Calculated properties

α-cristobalite SiO2(101) with a single-silanol density of 4.9 nm⁻², band of the bend of OH bonded to Si (mixed with the Si-O stretch of OH bonded to Si; motion of the slab's own bonds; the 3rd highest in wavenumber of 3 such; one mode per cell) at the reacting site after the step O-H* + SiPh(OMe)3 → O-SiPh(OMe)2* + MeOH, 1.6 nm² surface cell by rev-vdW-DF2 (remark: not checked against measurements; the product may have lower forms) => IR intensity per cell with the field normal to the surface 0.4 km/mol